DFT results

- Ru(0001) with a quarter monolayer of atomic oxygen adsorbed at hcp hollows in a (2×2) arrangement, F atom (bonded to Mo; one of 3 alike) of intact adsorbed MoF6, 0.99 nm⁻² coverage: RPBE ΔSCF on r2SCAN+rVV10 geometries (remark: its lab check passed, but had no case like this; partly dissociated, with a bond stretched by over 18%) fluorine 1s electron binding energy below the Fermi level after calibration against a single experimental peak 683.27 eV
- amorphous Al₂O₃ surface with F at an areal density of 7.2 atoms/nm², surface F atom (bonded to Al, and to Zr of the adsorbate; 0.3 Å above the adsorbate-free surface's top heavy atom) beside intact adsorbed ZrCl4, 0.90 nm⁻² coverage: PBEsol ΔSCF on r2SCAN+rVV10 geometries (remark: its lab check passed, but had no case like this; one small patch, and a learned potential made the glass; the surface is metastable, as it has a lower form; a bond of the surface opens) F 1s binding energy (referenced to the vacuum level of the adsorbate-free surface, calibrated to one measured line) 691.71 eV
- amorphous InGaZnO₄ with 6.9 OH groups/nm², F atom (bonded to W; accepting an H bond from O; one of 4 alike) of intact adsorbed WF6, 0.86 nm⁻² coverage: PBEsol ΔSCF on r2SCAN+rVV10 geometries (remark: its lab check passed, but had no case like this; one small patch, and a learned potential made the glass; the surface is metastable, as it has a lower form; a bond of the surface opens) F 1s binding energy (referenced to the vacuum level of the adsorbate-free surface, calibrated to one measured line) 689.79 eV
- amorphous SiO₂ with 4.1 OH groups/nm², F atom (in a molecule with no bond to the surface; bonded to C; one of 3 alike) of intact adsorbed CF3COOH, 0.69 nm⁻² coverage: r2SCAN ΔSCF on r2SCAN+rVV10 geometries (remark: its lab check passed, but had no case like this; one small patch, and a learned potential made the glass; the surface is metastable, as it has a lower form) F 1s binding energy (referenced to the vacuum level of the adsorbate-free surface, calibrated to one measured line) 693.79 eV
- F–Si(100)(2×1) with one Si–F bond per dimer atom, surface F atom (bonded to Si, and to Al of the adsorbate; level with the adsorbate-free surface's top heavy atom) beside reacted AlCl3 (split into AlCl2F (with F from the slab, on F) and Cl (on Si)), 0.85 nm⁻² coverage: PBEsol ΔSCF on r2SCAN+rVV10 geometries (remark: its lab check passed, but had no case like this; other products may be lower) F 1s binding energy (referenced to the vacuum level of the adsorbate-free surface, calibrated to one measured line) 693.03 eV
- amorphous HfO₂ with 6.7 OH groups/nm², F atom (bonded to B, and to Hf of the surface) of intact adsorbed BF3, 0.84 nm⁻² coverage: r2SCAN ΔSCF on r2SCAN+rVV10 geometries (remark: its lab check passed, but had no case like this; one small patch, and a learned potential made the glass; a bond of the surface opens) F 1s binding energy (referenced to the vacuum level of the adsorbate-free surface, calibrated to one measured line) 690.71 eV
- clean TiN(100) surface, F atom (bonded to B) of intact adsorbed BF3, 0.86 nm⁻² coverage: RPBE ΔSCF on r2SCAN+rVV10 geometries (remark: its lab check passed, but had no case like this) fluorine 1s electron binding energy below the Fermi level after calibration against a single experimental peak 686.82 eV
- bare RuAl(110), F atom (in F5Mo; bonded to Mo) of reacted MoF6 (split into F5Mo (on Al and Ru) and F (on Al and Ru)), coverage 1.00 per nm²: r2SCAN ΔSCF on r2SCAN+rVV10 geometries (remark: its lab check passed, but had no case like this; other products may be lower) fluorine 1s electron binding energy below the Fermi level after calibration against a single experimental peak 684.20 eV
- bare CoSi2(111), ending in a Si-Co-Si trilayer, F atom (bonded to Ti; F-Ti 1.77 Å) of intact adsorbed TiF4, coverage 0.91 per nm²: r2SCAN ΔSCF on r2SCAN+rVV10 geometries (remark: its lab check passed, but had no case like this) fluorine 1s electron binding energy below the Fermi level after calibration against a single experimental peak 684.00 eV
- Mo(110) slab with a p(2×1) array of O adatoms in threefold-coordinated hollows (½ monolayer), F atom (bonded to Hf, and to Mo of the surface; one of 2 alike) of intact adsorbed HfF4, 0.89 nm⁻² coverage: PBEsol ΔSCF on r2SCAN+rVV10 geometries (remark: its lab check passed, but had no case like this) fluorine 1s electron binding energy below the Fermi level after calibration against a single experimental peak 684.56 eV